Relaxed structures from a DFT study of these cases:
- rutile TiO2 with 1 Ga for Ti and 1 P for Ti in 16 formula units; lowest arrangement found, stress-free
- anatase TiO2 with 1 Ga for Ti and 1 P for Ti in 16 formula units; lowest arrangement found, stress-free
- α-PbO2-type TiO2 with 1 Ga for Ti and 1 P for Ti in 16 formula units; lowest arrangement found, stress-free

They can include metastable forms, forms that only their symmetry keeps from distorting, and reference structures, such as a clean host or a free molecule. Many lattices were held, and may come from another functional. Learned potentials proposed many of the starting structures, and made any amorphous part.

A crystal, started in the rutile structure (1 Ga, 32 O, 1 P and 14 Ti atoms), loosely relaxed in PBEsol with the lattice free:
48
Lattice="4.711 4.673 5.8983 4.6396 4.6356 -5.8142 -4.661 4.5856 -5.8694" pbc="T T T"
O 1.014 8.238 -10.175
Ti 0.112 9.213 -8.793
O -1.383 7.76 -8.745
O 1.458 10.632 -8.688
Ti 2.317 6.93 -7.286
Ti -2.206 6.874 -7.22
O 1.002 8.314 -7.206
Ti 2.398 11.608 -7.199
Ti -4.533 4.535 -5.769
O -3.173 5.956 -5.825
O -1.386 7.801 -5.811
O 1.469 10.627 -5.777
O 3.333 12.412 -5.761
O 1.251 6.043 -5.732
O 3.004 7.542 -5.41
P 1.787 6.99 -4.607
O 0.875 8.237 -4.379
O 0.932 3.676 -4.331
O 3.918 5.365 -4.332
O -0.897 5.451 -4.302
Ti -2.249 6.901 -4.308
O 5.648 8.374 -4.311
O 3.862 10.162 -4.308
Ti 2.421 11.571 -4.258
O 1.692 6.212 -3.262
Ti -0.065 4.461 -2.874
O -1.367 7.805 -2.884
Ti 4.77 9.29 -2.889
O 1.496 10.61 -2.863
O -1.349 3.148 -2.844
O 3.475 7.968 -2.659
O 6.187 10.661 -2.727
Ti 2.478 7.054 -1.569
O 0.989 8.275 -1.486
O 0.964 3.713 -1.424
O -0.809 5.49 -1.423
O 3.777 5.498 -1.439
O 5.71 8.402 -1.306
O 3.853 10.189 -1.349
Ti 0.272 4.789 0.025
Ti 4.675 4.787 -0.005
O 1.538 6.023 0.008
O 3.327 7.816 0.032
Ti 4.629 9.139 0.082
O 3.845 5.518 1.541
Ga 2.439 6.888 1.509
Ti 4.711 4.749 3.088
O 3.85 5.542 4.503

A crystal, started in the rutile structure (1 Ga, 32 O, 1 P and 14 Ti atoms), relaxed in PBEsol with the lattice free:
48
Lattice="4.5806 4.6356 5.8472 4.6626 4.5851 -5.8715 -4.6128 4.6173 -5.808" pbc="T T T"
O 0.954 8.275 -10.201
Ti 0.065 9.179 -8.785
O 1.434 10.614 -8.783
O -1.352 7.772 -8.727
Ti -2.173 6.788 -7.26
O 0.914 8.266 -7.281
Ti 2.336 6.759 -7.169
O 3.269 7.765 -5.878
Ti 0.099 9.2 -5.867
Ga 4.63 9.216 -5.859
O 1.481 10.544 -5.857
O 3.323 12.332 -5.887
O -3.176 6.022 -5.813
O 1.413 5.994 -5.772
O -1.41 7.801 -5.816
O 3.754 5.46 -4.407
O 5.564 8.326 -4.403
O 3.778 10.1 -4.364
Ti 2.422 6.893 -4.306
O 0.921 8.321 -4.341
Ti 2.388 11.447 -4.315
O -0.614 5.245 -3.952
O 1.554 6.131 -2.889
O -1.409 7.81 -2.893
O 3.318 7.856 -2.899
Ti 0.003 9.185 -2.93
Ti 4.614 9.31 -2.86
O 1.439 10.604 -2.882
O 6.07 10.615 -2.912
O -1.449 3.241 -2.833
P -0.501 4.463 -2.611
O 0.711 3.881 -1.804
O -1.035 5.44 -1.502
O 3.767 5.509 -1.452
Ti 2.365 6.886 -1.491
Ti 6.869 6.962 -1.477
O 5.549 8.316 -1.441
O 0.933 8.353 -1.426
O 3.743 10.132 -1.409
O 1.409 6.013 0.003
Ti -0.008 9.154 0.004
O 3.213 7.858 0.109
Ti 4.698 9.079 0.199
O 5.695 8.144 1.26
Ti 2.274 6.815 1.418
Ti 2.151 2.463 1.458
O 3.717 5.523 1.475
O 3.675 5.494 4.402

A crystal, started in the rutile structure (1 Ga, 32 O, 1 P and 14 Ti atoms), relaxed in r2SCAN+rVV10 with the lattice free:
48
Lattice="4.5719 4.6248 5.8645 4.6536 4.5772 -5.8909 -4.5932 4.5985 -5.8272" pbc="T T T"
O 0.969 8.246 -10.235
O -1.336 7.75 -8.759
Ti 0.062 9.163 -8.792
O 1.445 10.581 -8.81
Ti -2.167 6.779 -7.299
O 0.928 8.238 -7.306
Ti 2.32 6.759 -7.196
O 3.274 7.744 -5.898
Ti 0.102 9.176 -5.864
Ga 4.626 9.183 -5.879
O 1.493 10.511 -5.877
O 3.332 12.297 -5.906
O -3.156 5.996 -5.834
O 1.413 5.977 -5.795
O -1.392 7.776 -5.836
O 3.756 5.445 -4.429
O 0.936 8.293 -4.357
O 5.562 8.298 -4.424
O 3.78 10.069 -4.384
Ti 2.395 11.42 -4.351
Ti 2.402 6.889 -4.324
O -0.613 5.228 -3.954
O 1.561 6.103 -2.903
O -1.392 7.785 -2.902
O 3.316 7.832 -2.91
Ti 0.011 9.177 -2.916
Ti 4.607 9.276 -2.878
O 1.446 10.573 -2.898
O 6.068 10.581 -2.925
O -1.429 3.228 -2.841
P -0.492 4.445 -2.62
O 0.717 3.862 -1.817
O -1.016 5.413 -1.51
O 3.766 5.494 -1.461
Ti 2.345 6.873 -1.498
Ti 6.864 6.949 -1.489
O 0.944 8.323 -1.433
O 5.543 8.295 -1.441
O 3.739 10.109 -1.424
O 1.407 5.985 -0.001
Ti 0.007 9.141 0.025
O 3.211 7.834 0.103
Ti 4.687 9.056 0.196
O 5.682 8.132 1.272
Ti 2.254 6.804 1.42
Ti 2.161 2.446 1.462
O 3.717 5.508 1.472
O 3.675 5.48 4.41

A crystal, started in the rutile structure (1 Ga, 32 O, 1 P and 14 Ti atoms), relaxed in LDA with the lattice free:
48
Lattice="4.5354 4.5922 5.8116 4.612 4.5396 -5.8302 -4.5454 4.5498 -5.7704" pbc="T T T"
O 0.972 8.166 -10.13
O -1.318 7.683 -8.676
Ti 0.068 9.081 -8.684
O 1.449 10.474 -8.715
Ti -2.178 6.748 -7.234
O 0.932 8.158 -7.235
Ti 2.294 6.715 -7.126
O -3.127 5.937 -5.778
O -1.369 7.708 -5.781
O 3.256 7.676 -5.839
Ti 0.097 9.097 -5.781
Ga 4.601 9.098 -5.805
O 1.493 10.414 -5.817
O 3.308 12.195 -5.836
O 1.402 5.919 -5.737
O 3.724 5.4 -4.385
O 5.525 8.219 -4.36
Ti 2.373 6.832 -4.276
O 0.939 8.211 -4.312
O 3.751 9.983 -4.334
Ti 2.38 11.329 -4.311
O -0.622 5.204 -3.941
O 1.533 6.031 -2.872
O -1.361 7.71 -2.867
O 3.286 7.759 -2.877
Ti 0.019 9.102 -2.865
O 1.439 10.477 -2.866
O 6.024 10.492 -2.891
O -1.391 3.186 -2.828
Ti 4.566 9.204 -2.833
P -0.444 4.403 -2.615
O 0.751 3.798 -1.79
O -0.97 5.364 -1.495
Ti 2.318 6.82 -1.477
Ti 6.815 6.884 -1.47
O 3.736 5.449 -1.446
O 0.945 8.244 -1.413
O 5.497 8.225 -1.42
O 3.704 10.033 -1.404
O 1.402 5.925 0.003
Ti 0.013 9.075 0.046
O 3.182 7.77 0.094
Ti 4.637 8.997 0.176
O 5.609 8.067 1.28
Ti 2.235 6.758 1.414
Ti 2.164 2.413 1.454
O 3.693 5.462 1.452
O 3.647 5.436 4.366

A crystal, started in the columbite structure (1 Ga, 32 O, 1 P and 14 Ti atoms), loosely relaxed in PBEsol with the lattice free:
48
Lattice="4.5069 5.4585 0.0136 4.4997 -5.4525 0.0143 -0.0301 0.0006 -9.701" pbc="T T T"
O 3.178 2.02 -9.485
O 3.258 -3.37 -9.31
O 3.459 -0.671 -9.281
O 8.022 -0.599 -9.318
Ti 4.52 -4.499 -8.532
Ti 2.223 -1.814 -8.452
Ga 6.743 -1.813 -8.495
Ti 4.47 0.936 -8.496
O 1.026 -0.622 -7.673
O 5.49 -0.598 -7.657
O 5.683 2.089 -7.659
O 5.688 -3.348 -7.636
O 3.255 -2.081 -6.851
O 3.442 0.651 -6.877
O 7.972 0.663 -6.873
O 3.272 3.376 -6.88
Ti 4.506 -0.906 -6.089
Ti 2.21 1.793 -6.061
Ti 4.458 4.514 -6.081
Ti 6.735 1.766 -6.028
O 5.673 -2.081 -5.156
O 1.014 0.661 -5.21
O 5.489 0.67 -5.187
O 5.699 3.38 -5.234
O 3.269 -3.377 -4.426
O 3.431 -0.606 -4.423
O 7.944 -0.615 -4.404
O 3.247 2.13 -4.431
Ti 2.228 -1.779 -3.661
Ti 4.524 -4.489 -3.577
Ti 6.719 -1.736 -3.619
Ti 4.404 0.969 -3.569
O 0.988 -0.659 -2.831
O 5.46 -0.625 -2.771
O 5.685 2.081 -2.78
O 5.793 -3.417 -2.603
O 3.272 -2.09 -2.031
O 7.955 0.61 -2.007
O 3.295 0.773 -1.925
O 3.202 3.246 -1.932
Ti 4.486 -1.008 -1.157
Ti 6.732 1.775 -1.197
P 2.248 1.87 -1.191
Ti 4.482 4.473 -1.195
O 5.773 -2.213 -0.464
O 1.186 0.769 -0.477
O 5.535 0.595 -0.382
O 5.727 3.364 -0.37

A crystal, started in the columbite structure (GaTi14PO32), loosely relaxed in PBEsol with the lattice free:
{"group": "C2", "cell": {"a": 9.016, "b": 10.906, "c": 9.699, "beta": 90.4}, "sites": [["Ga", "2a", 0, 0.9155, 0], ["O", "4c", 0.1051, 0.4367, 0.8538], ["O", "4c", 0.106, 0.5466, 0.0763], ["O", "4c", 0.1124, 0.4441, 0.3341], ["O", "4c", 0.1147, 0.0588, 0.5831], ["O", "4c", 0.1157, 0.9396, 0.3332], ["O", "4c", 0.1162, 0.059, 0.0864], ["O", "4c", 0.1164, 0.3202, 0.075], ["O", "4c", 0.117, 0.5585, 0.5896], ["O", "4c", 0.1179, 0.9407, 0.8341], ["O", "4c", 0.1328, 0.1926, 0.3334], ["O", "4c", 0.1342, 0.692, 0.3336], ["O", "4c", 0.1354, 0.3086, 0.5858], ["O", "4c", 0.1368, 0.802, 0.0847], ["O", "4c", 0.1383, 0.8102, 0.587], ["O", "4c", 0.1385, 0.1887, 0.832], ["O", "4c", 0.1424, 0.6928, 0.8364], ["P", "2a", 0, 0.4212, 0], ["Ti", "2b", 0, 0.4115, 0.5], ["Ti", "2b", 0, 0.9096, 0.5], ["Ti", "4c", 0.0008, 0.0838, 0.2511], ["Ti", "4c", 0.0031, 0.5893, 0.7479], ["Ti", "4c", 0.2442, 0.3404, 0.2422], ["Ti", "4c", 0.2464, 0.1661, 0.4995], ["Ti", "4c", 0.2494, 0.8377, 0.2409], ["Ti", "4c", 0.2495, 0.6593, 0.0043]]}

A crystal, started in the columbite structure (1 Ga, 32 O, 1 P and 14 Ti atoms), loosely relaxed in PBEsol with the lattice free:
48
Lattice="4.5441 5.5819 0.0203 4.5152 -5.5579 0.0012 -0.0233 -0.0172 -9.6916" pbc="T T T"
O 3.503 -0.625 -9.306
O 7.965 -0.595 -9.251
O 3.315 2.132 -9.283
Ti 2.254 -1.826 -8.571
Ti 6.771 -1.786 -8.487
Ti 4.615 -4.695 -8.419
Ti 4.511 1.006 -8.419
O 5.724 -3.414 -7.68
O 1.046 -0.597 -7.652
O 5.55 -0.622 -7.665
O 5.765 2.157 -7.678
O 3.295 -2.127 -6.934
O 3.489 0.699 -6.884
O 8.004 0.707 -6.864
O 3.317 3.466 -6.866
Ti 4.486 -0.998 -6.089
Ti 6.755 1.822 -6.017
Ti 2.3 1.889 -6.006
Ti 4.525 4.59 -6
O 5.739 -2.102 -5.255
O 1.018 0.695 -5.232
O 5.553 0.7 -5.242
O 5.744 3.451 -5.195
O 3.423 -0.667 -4.513
O 3.295 2.166 -4.462
O 3.255 -3.437 -4.415
O 8.017 -0.609 -4.436
Ti 4.557 -4.568 -3.677
Ga 4.435 0.809 -3.682
Ti 2.285 -1.838 -3.56
Ti 6.796 -1.788 -3.622
O 5.73 -3.421 -2.82
O 0.999 -0.626 -2.817
O 5.632 -0.576 -2.846
O 6.045 2.221 -2.335
O 3.483 -1.904 -2.168
O 3.545 0.751 -1.999
O 3.302 3.462 -2.03
O 7.911 0.679 -1.93
Ti 4.576 -0.921 -1.213
P 6.821 1.516 -1.177
Ti 2.305 1.837 -1.218
Ti 4.517 4.631 -1.195
O 5.784 -2.087 -0.386
O 1.017 0.73 -0.404
O 5.724 0.682 -0.43
O 5.618 3.652 -0.226
O 3.083 -3.404 -0.001

A crystal, started in the columbite structure (1 Ga, 32 O, 1 P and 14 Ti atoms), loosely relaxed in PBEsol with the lattice free:
48
Lattice="4.5324 5.5648 0.0056 4.5255 -5.5592 0.0046 -0.011 -0.0007 -9.7122" pbc="T T T"
O 8.015 -0.659 -9.254
O 3.486 -0.628 -9.28
O 3.33 2.116 -9.259
O 3.263 -3.42 -9.23
Ga 4.544 -4.643 -8.454
Ti 4.422 0.782 -8.516
Ti 2.299 -1.908 -8.351
Ti 6.784 -1.844 -8.413
O 5.627 -0.603 -7.652
O 5.77 -3.414 -7.612
O 1.029 -0.655 -7.617
O 6.027 2.152 -7.176
O 3.493 -1.941 -6.97
O 3.558 0.715 -6.819
O 3.305 3.431 -6.838
O 7.908 0.629 -6.745
Ti 2.242 1.831 -6.06
Ti 4.581 -0.95 -6
P 6.822 1.465 -6.001
Ti 4.534 4.598 -6.031
O 5.796 -2.122 -5.179
O 5.724 0.643 -5.247
O 1.017 0.711 -5.209
O 5.618 3.617 -5.048
O 3.084 -3.415 -4.825
O 3.543 -0.648 -4.408
O 8.004 -0.613 -4.365
O 3.342 2.12 -4.391
Ti 2.29 -1.882 -3.68
Ti 6.842 -1.833 -3.589
Ti 4.67 -4.778 -3.509
Ti 4.524 1 -3.528
O 5.771 -3.44 -2.775
O 5.595 -0.652 -2.774
O 1.089 -0.628 -2.758
O 5.809 2.132 -2.796
O 3.337 -2.133 -2.025
O 3.531 0.677 -1.988
O 8.038 0.685 -1.979
O 3.349 3.454 -1.973
Ti 4.571 -1 -1.227
Ti 2.242 1.814 -1.129
Ti 6.844 1.821 -1.111
Ti 4.537 4.556 -1.082
O 5.766 -2.134 -0.353
O 1.066 0.66 -0.375
O 5.59 0.666 -0.341
O 5.779 3.422 -0.298

A crystal, started in the columbite structure (GaTi14PO32), loosely relaxed in PBEsol with the lattice free:
{"group": "C2", "cell": {"a": 9.048, "b": 11.1, "c": 9.668, "beta": 90.4}, "sites": [["Ga", "2a", 0, 0.0801, 0], ["O", "4c", 0.092, 0.5614, 0.1265], ["O", "4c", 0.1126, 0.5555, 0.6686], ["O", "4c", 0.1151, 0.9403, 0.4171], ["O", "4c", 0.1154, 0.9405, 0.9138], ["O", "4c", 0.1161, 0.4393, 0.4116], ["O", "4c", 0.1169, 0.0584, 0.1687], ["O", "4c", 0.1172, 0.0578, 0.6669], ["O", "4c", 0.1198, 0.692, 0.9213], ["O", "4c", 0.1281, 0.431, 0.9045], ["O", "4c", 0.1327, 0.8055, 0.1688], ["O", "4c", 0.1344, 0.6882, 0.4151], ["O", "4c", 0.135, 0.807, 0.665], ["O", "4c", 0.1353, 0.3024, 0.6653], ["O", "4c", 0.1363, 0.1871, 0.4146], ["O", "4c", 0.138, 0.3063, 0.165], ["O", "4c", 0.1412, 0.1887, 0.9154], ["P", "2a", 0, 0.6173, 0], ["Ti", "2b", 0, 0.0831, 0.5], ["Ti", "2b", 0, 0.5875, 0.5], ["Ti", "4c", 0.0016, 0.9102, 0.7514], ["Ti", "4c", 0.0048, 0.4085, 0.7534], ["Ti", "4c", 0.2454, 0.1652, 0.7561], ["Ti", "4c", 0.2462, 0.1589, 0.2523], ["Ti", "4c", 0.2483, 0.8357, 0.5018], ["Ti", "4c", 0.2488, 0.3363, 0.9987]]}

A crystal, started in the columbite structure (1 Ga, 32 O, 1 P and 14 Ti atoms), loosely relaxed in PBEsol with the lattice free:
48
Lattice="4.5276 5.5707 -0.0013 4.5345 -5.5764 0.021 -0.0213 0.02 -9.7218" pbc="T T T"
O 3.416 -0.645 -9.4
O 3.251 2.108 -9.37
O 3.227 -3.473 -9.315
O 7.97 -0.676 -9.347
Ti 4.534 -4.639 -8.576
Ti 4.331 0.767 -8.613
Ti 6.737 -1.834 -8.497
Ti 2.283 -1.947 -8.36
O 5.563 -0.638 -7.781
O 5.687 -3.464 -7.716
O 0.942 -0.654 -7.721
O 5.932 2.098 -7.292
O 3.389 -1.93 -7.059
O 7.841 0.612 -6.859
O 3.472 0.739 -6.938
O 3.233 3.437 -6.948
Ga 4.584 -0.908 -6.092
P 6.743 1.434 -6.117
Ti 2.198 1.827 -6.101
Ti 4.468 4.601 -6.126
O 5.767 -2.173 -5.253
O 5.666 0.599 -5.339
O 0.944 0.698 -5.304
O 5.543 3.609 -5.15
O 3.002 -3.43 -4.951
O 3.494 -0.682 -4.49
O 3.283 2.085 -4.493
O 7.947 -0.634 -4.439
Ti 2.284 -1.905 -3.822
Ti 6.732 -1.861 -3.702
Ti 4.619 -4.868 -3.561
Ti 4.458 0.947 -3.618
O 5.538 -0.683 -2.854
O 5.749 2.074 -2.897
O 5.728 -3.483 -2.844
O 1.041 -0.674 -2.838
O 3.283 -2.171 -2.127
O 3.462 0.644 -2.08
O 7.992 0.659 -2.059
O 3.283 3.403 -2.057
Ti 4.499 -1.052 -1.296
Ti 2.234 1.857 -1.267
Ti 6.74 1.797 -1.24
Ti 4.507 4.499 -1.182
O 5.71 -2.166 -0.434
O 0.998 0.648 -0.425
O 5.536 0.643 -0.431
O 5.723 3.387 -0.425

A crystal, started in the columbite structure (1 Ga, 32 O, 1 P and 14 Ti atoms), loosely relaxed in PBEsol with the lattice free:
48
Lattice="4.5449 5.5216 0.0441 4.5476 -5.5238 0.0376 -0.0883 -0.0058 -9.7103" pbc="T T T"
O 3.178 2.133 -9.378
O 3.142 -3.319 -9.3
O 3.338 -0.623 -9.303
O 7.914 -0.587 -9.288
Ti 4.315 -4.49 -8.499
Ti 2.144 -1.787 -8.509
Ti 6.697 -1.771 -8.477
Ti 4.452 1.015 -8.499
O 5.616 -3.423 -7.685
O 5.456 -0.615 -7.679
O 5.614 2.168 -7.649
O 0.709 -0.691 -7.338
O 3.138 3.355 -7.019
O 3.17 -2.027 -6.907
O 3.396 0.646 -6.892
O 7.808 0.807 -6.927
Ti 2.297 1.986 -6.216
Ti 4.441 -0.913 -6.069
Ti 6.714 1.859 -6.045
P 4.921 4.799 -5.753
O 1 0.628 -5.283
O 5.697 -2.066 -5.239
O 5.486 0.687 -5.245
O 5.689 3.56 -5.211
O 8.169 -0.678 -4.789
O 3.231 -3.366 -4.472
O 3.239 2.145 -4.497
O 3.437 -0.626 -4.447
Ti 6.767 -1.807 -3.675
Ti 4.453 -4.436 -3.553
Ti 4.496 1.041 -3.628
Ti 2.286 -1.738 -3.528
O 0.971 -0.563 -2.869
O 5.733 -3.317 -2.849
O 5.567 -0.61 -2.841
O 5.702 2.175 -2.83
O 3.434 0.69 -2.052
O 3.265 3.472 -2.105
O 3.287 -2.057 -2.019
O 7.994 0.675 -2.04
Ti 4.577 -0.874 -1.181
Ti 2.225 1.817 -1.199
Ga 6.734 1.898 -1.187
Ti 4.473 4.597 -1.222
O 5.73 -2.089 -0.419
O 0.99 0.675 -0.397
O 5.513 0.657 -0.375
O 5.69 3.486 -0.338

A crystal, started in the columbite structure (1 Ga, 32 O, 1 P and 14 Ti atoms), relaxed in PBEsol with the lattice free:
48
Lattice="4.4951 5.4498 0.0102 4.5244 -5.474 0.0333 -0.047 0.0206 -9.6817" pbc="T T T"
O 3.258 -3.389 -9.261
O 3.394 -0.615 -9.256
O 3.213 2.123 -9.266
O 7.934 -0.629 -9.231
Ti 4.499 -4.485 -8.394
Ti 2.239 -1.825 -8.419
Ti 6.692 -1.728 -8.42
Ti 4.346 0.96 -8.353
O 0.968 -0.646 -7.671
O 5.43 -0.636 -7.624
O 5.655 2.075 -7.616
O 5.755 -3.399 -7.417
O 3.234 -2.128 -6.865
O 7.941 0.577 -6.827
O 3.229 0.835 -6.786
O 3.171 3.288 -6.78
Ti 4.497 4.469 -6.062
Ga 4.524 -1.026 -5.988
Ti 6.734 1.762 -6.031
P 2.184 1.896 -6.022
O 1.151 0.751 -5.321
O 5.817 -2.276 -5.233
O 5.531 0.575 -5.212
O 5.685 3.35 -5.196
O 3.178 2.02 -4.618
O 3.289 -3.391 -4.437
O 3.493 -0.698 -4.416
O 8.03 -0.648 -4.42
Ti 4.463 0.951 -3.672
Ti 4.554 -4.499 -3.635
Ti 2.274 -1.794 -3.609
Ti 6.765 -1.772 -3.579
O 5.741 -3.365 -2.761
O 5.54 -0.65 -2.797
O 1.042 -0.622 -2.818
O 5.696 2.045 -2.806
O 3.294 3.345 -2.061
O 3.287 -2.096 -1.991
O 3.454 0.621 -2.038
O 7.994 0.633 -2.012
Ti 4.493 -0.946 -1.164
Ti 6.728 1.727 -1.183
Ti 2.263 1.776 -1.198
Ti 4.533 4.507 -1.193
O 1.031 0.639 -0.367
O 5.716 3.35 -0.391
O 5.713 -2.113 -0.309
O 5.497 0.638 -0.341

A crystal, started in the columbite structure (1 Ga, 32 O, 1 P and 14 Ti atoms), loosely relaxed in r2SCAN+rVV10 with the lattice free:
48
Lattice="4.4934 5.4516 0.0085 4.518 -5.4719 0.0329 -0.0445 0.0218 -9.6864" pbc="T T T"
O 3.259 -3.38 -9.266
O 3.39 -0.605 -9.262
O 3.217 2.131 -9.273
O 7.925 -0.62 -9.24
Ti 4.498 -4.481 -8.4
Ti 2.241 -1.818 -8.423
Ti 6.687 -1.721 -8.418
Ti 4.345 0.968 -8.355
O 0.972 -0.643 -7.673
O 5.426 -0.629 -7.621
O 5.648 2.083 -7.616
O 5.752 -3.394 -7.417
O 3.237 -2.127 -6.869
O 7.934 0.58 -6.835
O 3.222 0.837 -6.783
O 3.179 3.294 -6.79
Ti 4.494 4.467 -6.068
Ga 4.52 -1.027 -5.994
Ti 6.731 1.763 -6.034
P 2.177 1.885 -6.022
O 1.156 0.753 -5.324
O 5.81 -2.275 -5.246
O 5.53 0.571 -5.217
O 5.68 3.347 -5.198
O 3.176 2.024 -4.627
O 3.291 -3.386 -4.441
O 3.49 -0.696 -4.425
O 8.021 -0.641 -4.427
Ti 4.461 0.95 -3.68
Ti 4.546 -4.496 -3.63
Ti 2.274 -1.789 -3.612
Ti 6.758 -1.769 -3.591
O 5.732 -3.357 -2.764
O 1.045 -0.617 -2.818
O 5.539 -0.646 -2.798
O 5.689 2.052 -2.809
O 3.295 3.345 -2.067
O 3.287 -2.099 -1.995
O 3.449 0.622 -2.042
O 7.984 0.632 -2.016
Ti 4.49 -0.946 -1.166
Ti 6.718 1.73 -1.185
Ti 2.263 1.778 -1.199
Ti 4.527 4.507 -1.195
O 1.034 0.637 -0.367
O 5.708 3.348 -0.39
O 5.704 -2.113 -0.306
O 5.497 0.635 -0.339

A crystal, started in the columbite structure (1 Ga, 32 O, 1 P and 14 Ti atoms), loosely relaxed in LDA with the lattice free:
48
Lattice="4.4603 5.3961 0.0098 4.4875 -5.4185 0.0318 -0.0449 0.0196 -9.6157" pbc="T T T"
O 3.233 -3.351 -9.201
O 3.368 -0.606 -9.196
O 7.874 -0.618 -9.17
O 3.191 2.107 -9.201
Ti 2.223 -1.812 -8.363
Ti 6.644 -1.715 -8.362
Ti 4.467 -4.441 -8.341
Ti 4.319 0.942 -8.3
O 0.963 -0.635 -7.622
O 5.386 -0.63 -7.573
O 5.614 2.058 -7.565
O 5.714 -3.368 -7.371
O 3.214 -2.108 -6.815
O 7.878 0.567 -6.783
O 3.21 0.814 -6.737
O 3.147 3.248 -6.728
Ti 6.681 1.749 -5.989
P 2.173 1.879 -5.985
Ti 4.467 4.437 -6.022
Ga 4.482 -1.003 -5.949
O 1.138 0.736 -5.289
O 5.764 -2.25 -5.203
O 5.488 0.566 -5.176
O 5.641 3.313 -5.161
O 3.149 1.998 -4.584
O 3.261 -3.355 -4.405
O 3.464 -0.688 -4.384
O 7.966 -0.64 -4.39
Ti 4.519 -4.461 -3.611
Ti 2.255 -1.782 -3.585
Ti 6.705 -1.756 -3.561
Ti 4.426 0.941 -3.644
O 1.033 -0.613 -2.8
O 5.494 -0.636 -2.778
O 5.652 2.03 -2.785
O 5.694 -3.326 -2.744
O 3.27 3.31 -2.051
O 3.26 -2.08 -1.977
O 3.426 0.613 -2.023
O 7.933 0.624 -1.999
Ti 4.457 -0.931 -1.158
Ti 6.676 1.718 -1.177
Ti 2.245 1.767 -1.187
Ti 4.493 4.468 -1.188
O 1.023 0.631 -0.367
O 5.673 3.316 -0.388
O 5.668 -2.094 -0.307
O 5.453 0.631 -0.336
